DFT results

scalar-relativistic r²SCAN gives a single gas-phase pair of neutral S and Co atoms (lowest electronic state found, relative to the separate atoms) (remark: not checked against measurements) a V(r = 0.5 Å) of 835.7 eV, a V(r = 0.6 Å) of 482.3 eV and a V(r = 0.7 Å) of 274.0 eV.
r²SCAN-D4//ωB97X-D3(BJ) predicts that the reaction BH$_{2}$(NH$_{3}$)(g) + e⁻ → BH(NH$_{3}$)(g) + H⁻(g) (remark: not checked against measurements; a ground state's spin is unsure) has a 0 K thermochemical threshold energy of 3.51 eV.
RPBE//rev-vdW-DF2 gives the reaction Ti(CH3)2Cp2(g) + Si2H6(g) → TiSi2(s) + 2 CpH(g) + C2H4(g) + 3 H2(g) (remark: this method missed its lab check, putting depositions too far uphill) a ZPE-uncorrected reaction energy (electronic energies only) of 0.41 eV, a free energy of reaction, ΔG$_{r}$, at 200 °C and a partial pressure of 1 bar for each gas of -2.19 eV, a free energy of reaction, ΔG$_{r}$, at 300 °C and a partial pressure of 1 bar for each gas of -2.69 eV and a free energy of reaction, ΔG$_{r}$, at 400 °C and a partial pressure of 1 bar for each gas of -3.18 eV.
rev-vdW-DF2//r²SCAN+rVV10 gives the reaction O-[C6H11]* + Ru(EtCp)2 → O-Ru(EtCp)* + [C6H11]EtCp (Ru(EtCp)2 = bis(ethylcyclopentadienyl)ruthenium) at a full inhibitor layer of 3-hexyne (bound by hexyne + H* → C6H11*; 2.5 per nm²), less one molecule per cell, on a-HfO$_{2}$ slab with 6.7 surface OH per nm² (1.19 nm² cell) (remark: not checked against measurements; crowded by its periodic images; one patch of a glass that a learned potential made) an activation barrier from the adsorbed state of 3.29 eV.
LAK on r²SCAN geometries predicts that interstitial H (charge 0; as H on metal; nearest metals In at 1.9 Å, Ga at 2.5 Å, In at 3.0 Å, Zn at 3.2 Å and In at 3.3 Å) in amorphous InGaZnO_x (In/Ga/Zn molar ratio 2/1/1) (remark: not checked against measurements; a learned potential made the glass; the structure isn't a minimum in HSE06; this form is never the stable one in HSE06) has an rms width of the whole ESR spectrum from In, Ga and H hyperfine coupling of 54.8 mT, an rms width of the whole ESR spectrum from In, Ga and H hyperfine coupling with the dominant nucleus omitted of 15.3 mT and a spin participation number divided by the number of atoms in the cell (N ≈ 170) of 0.060.
r²SCAN ΔSCF on HSE06 geometries gives a C atom (bonded to 1 H at 1.11 Å and 3 Si at 1.90 to 1.97 Å; bonded to the added H; 3.8 Å into the 4H-SiC from the interface at the Si face (0001) of 4H-SiC) at interstitial H (charge +1; 4.5 Å into the 4H-SiC from the interface at the Si face (0001) of 4H-SiC) in a stack of nitrided SiO$_{2}$ layer on the basal faces of 4H-SiC (remark: atoms' shifts narrowly missed their lab check; one small model of the interface) an E$_{B}$(C 1s, with defect) − E$_{B}$(C 1s, same atom without defect) of 1.60 eV.
r²SCAN+rVV10//rev-vdW-DF2 gives AlH$_{2}$(CH$_{3}$)* → AlH(CH$_{3}$)* + H* on the Al-terminated RuAl(100) surface (remark: this method puts whole depositions too far uphill) a reaction energy at infinite separation of the adsorbed species of 1.04 eV.
DFT-PBEsol gives substitutional titanium on the silicon site (TiSi) in β-carborundum (neutral) (remark: from a small supercell, whose images affect the defect strongly) a diagonal element of the isotropic on-site force-constant matrix of Ti of 23.7 eV/Å².
PBE0-D3(BJ)//ωB97X-D3(BJ) predicts that the gas-phase dissociative electron attachment e⁻ + MoCl4(NCMe)2 → MoCl3(NCMe)2⁻ (as loosely held pieces) + Cl (NCMe: acetonitrile) (remark: not checked against measurements) has a 0 K thermochemical threshold energy of 1.20 eV.
HSE06 (partly with r²SCAN force constants) + T-matrix gives B on Ga's site in zinc-blende GaSb in F-43m (neutral) (remark: not checked against measurements) a resonance frequency for phonon scattering of 2.9 THz.
HSE06 + Boltzmann transport with a constant mean free path predicts that rock-salt lutetium monobismuthide (r2SCAN structure) (remark: not checked against measurements; without dispersion, so weakly bound layers or chains may lie too far apart) has an orbital magnetoresistance with the field perpendicular to the current (three-axis average, field × mean free path = 100 T nm) of 1.7 %, an orbital magnetoresistance with the field perpendicular to the current (three-axis average, field × mean free path = 1000 T nm) of 98 %, a relative resistivity change from orbital motion in a longitudinal magnetic field, averaged over three axes at Bℓ = 100 T nm of 0.095 % and a relative resistivity change from orbital motion in a longitudinal magnetic field, averaged over three axes at Bℓ = 1000 T nm of 1.8 %.
DD-PBE0 on r²SCAN+rVV10 geometries predicts that TiO$_{2}$ crystallized in the anatase phase ((101) film at -0.5% biaxial strain, space group C2/m) (remark: not checked against measurements) has a computed band gap of 3.50 eV.